| Formula | Case | Theory | Remark | Result |
|---|---|---|---|---|
| gaseous Ir(Me-amd) | name: (N,N'-dimethylacetamidinato)iridium | G0W0@ωB97X-D3(BJ)//ωB97X-D3(BJ) | not checked against measurements | binding energy of occupied level 13, counted from the highest, with levels of like energy grouped 16.5 eV; binding energy of occupied level 14, counted from the highest, with levels of like energy grouped 17.6 eV; binding energy of occupied level 15, counted from the highest, with levels of like energy grouped 21.2 eV; binding energy of occupied level 16, counted from the highest, with levels of like energy grouped 23.2 eV; binding energy of occupied level 17, counted from the highest, with levels of like energy grouped 24.0 eV; binding energy of occupied level 18, counted from the highest, with levels of like energy grouped 26.7 eV |
| gaseous Rh(C5Me5) | name: (pentamethylcyclopentadienyl)rhodium | G0W0@ωB97X-D3(BJ)//ωB97X-D3(BJ) | not checked against measurements | binding energy of occupied level 13, counted from the highest, with levels of like energy grouped 13.7 eV; binding energy of occupied level 14, counted from the highest, with levels of like energy grouped 14.3 eV; binding energy of occupied level 15, counted from the highest, with levels of like energy grouped 14.4 eV; binding energy of occupied level 16, counted from the highest, with levels of like energy grouped 14.8 eV; binding energy of occupied level 17, counted from the highest, with levels of like energy grouped 15.2 eV; binding energy of occupied level 18, counted from the highest, with levels of like energy grouped 16.6 eV |
| gaseous WCl5(OMe2) | name: pentachloro(dimethyl ether)tungsten | G0W0@ωB97X-D3(BJ)//ωB97X-D3(BJ) | not checked against measurements | binding energy of occupied level 13, counted from the highest, with levels of like energy grouped 14.0 eV; binding energy of occupied level 14, counted from the highest, with levels of like energy grouped 14.8 eV; binding energy of occupied level 15, counted from the highest, with levels of like energy grouped 14.8 eV; binding energy of occupied level 16, counted from the highest, with levels of like energy grouped 14.9 eV; binding energy of occupied level 17, counted from the highest, with levels of like energy grouped 15.4 eV; binding energy of occupied level 18, counted from the highest, with levels of like energy grouped 17.7 eV |
| gaseous CHF2CHF | name: 1,2,2-trifluoroethyl radical | G0W0@ωB97X-D3(BJ)//ωB97X-D3(BJ) | not checked against measurements | binding energy of occupied level 13, counted from the highest, with levels of like energy grouped 22.3 eV; binding energy of occupied level 14, counted from the highest, with levels of like energy grouped 25.2 eV; binding energy of occupied level 15, counted from the highest, with levels of like energy grouped 25.7 eV; binding energy of occupied level 16, counted from the highest, with levels of like energy grouped 37.7 eV; binding energy of occupied level 17, counted from the highest, with levels of like energy grouped 39.3 eV |
| gaseous MoCpMe | name: (cyclopentadienyl)(methyl)molybdenum | G0W0@ωB97X-D3(BJ)//ωB97X-D3(BJ) | not checked against measurements | binding energy of occupied level 13, counted from the highest, with levels of like energy grouped 17.7 eV; binding energy of occupied level 14, counted from the highest, with levels of like energy grouped 18.2 eV; binding energy of occupied level 15, counted from the highest, with levels of like energy grouped 20.8 eV; binding energy of occupied level 16, counted from the highest, with levels of like energy grouped 22.7 eV; binding energy of occupied level 17, counted from the highest, with levels of like energy grouped 27.0 eV |
| gaseous NbCl4(NHtBu) | name: (tert-butylamido)tetrachloroniobium | G0W0@ωB97X-D3(BJ)//ωB97X-D3(BJ) | not checked against measurements | binding energy of occupied level 13, counted from the highest, with levels of like energy grouped 13.7 eV; binding energy of occupied level 14, counted from the highest, with levels of like energy grouped 14.2 eV; binding energy of occupied level 15, counted from the highest, with levels of like energy grouped 14.7 eV; binding energy of occupied level 16, counted from the highest, with levels of like energy grouped 15.2 eV; binding energy of occupied level 17, counted from the highest, with levels of like energy grouped 16.0 eV; binding energy of occupied level 18, counted from the highest, with levels of like energy grouped 16.4 eV |
| gaseous NiH(acac) | name: (acetylacetonato)hydridonickel | G0W0@ωB97X-D3(BJ)//ωB97X-D3(BJ) | not checked against measurements | binding energy of occupied level 13, counted from the highest, with levels of like energy grouped 12.1 eV; binding energy of occupied level 14, counted from the highest, with levels of like energy grouped 12.7 eV; binding energy of occupied level 15, counted from the highest, with levels of like energy grouped 12.8 eV; binding energy of occupied level 16, counted from the highest, with levels of like energy grouped 12.9 eV; binding energy of occupied level 17, counted from the highest, with levels of like energy grouped 13.2 eV; binding energy of occupied level 18, counted from the highest, with levels of like energy grouped 13.2 eV |
| gaseous TaClBr3 | name: tribromochlorotantalum | G0W0@ωB97X-D3(BJ)//ωB97X-D3(BJ) | not checked against measurements | binding energy of occupied level 13, counted from the highest, with levels of like energy grouped 24.1 eV; binding energy of occupied level 14, counted from the highest, with levels of like energy grouped 25.1 eV |
| gaseous W(vinyl)F5 | name: pentafluoro(vinyl)tungsten | G0W0@ωB97X-D3(BJ)//ωB97X-D3(BJ) | not checked against measurements | binding energy of occupied level 13, counted from the highest, with levels of like energy grouped 18.8 eV; binding energy of occupied level 14, counted from the highest, with levels of like energy grouped 19.9 eV; binding energy of occupied level 15, counted from the highest, with levels of like energy grouped 25.1 eV; binding energy of occupied level 16, counted from the highest, with levels of like energy grouped 36.5 eV; binding energy of occupied level 17, counted from the highest, with levels of like energy grouped 37.5 eV |
| gaseous SO2Cl | name: chlorodioxosulfur | G0W0@ωB97X-D3(BJ)//ωB97X-D3(BJ) | not checked against measurements | binding energy of occupied level 13, counted from the highest, with levels of like energy grouped 17.9 eV; binding energy of occupied level 14, counted from the highest, with levels of like energy grouped 20.7 eV; binding energy of occupied level 15, counted from the highest, with levels of like energy grouped 21.4 eV; binding energy of occupied level 16, counted from the highest, with levels of like energy grouped 27.0 eV; binding energy of occupied level 17, counted from the highest, with levels of like energy grouped 32.7 eV; binding energy of occupied level 18, counted from the highest, with levels of like energy grouped 35.3 eV |
| gaseous WFCl2 | name: dichlorofluorotungsten | G0W0@ωB97X-D3(BJ)//ωB97X-D3(BJ) | not checked against measurements | binding energy of occupied level 13, counted from the highest, with levels of like energy grouped 25.1 eV; binding energy of occupied level 14, counted from the highest, with levels of like energy grouped 36.3 eV |
| gaseous Zr(MeCp)Me(OMe) | name: methoxo(methyl)(methylcyclopentadienyl)zirconium | G0W0@ωB97X-D3(BJ)//ωB97X-D3(BJ) | not checked against measurements | binding energy of occupied level 13, counted from the highest, with levels of like energy grouped 15.1 eV; binding energy of occupied level 14, counted from the highest, with levels of like energy grouped 15.2 eV; binding energy of occupied level 15, counted from the highest, with levels of like energy grouped 16.8 eV; binding energy of occupied level 16, counted from the highest, with levels of like energy grouped 17.7 eV; binding energy of occupied level 17, counted from the highest, with levels of like energy grouped 18.1 eV; binding energy of occupied level 18, counted from the highest, with levels of like energy grouped 20.6 eV |